First-principles data

According to DFT-r2SCAN, a neutral N interstitial in La2Sn5 (P2/m) (28-atom cell) has a maximum change in position of a host atom of 0.370 Å.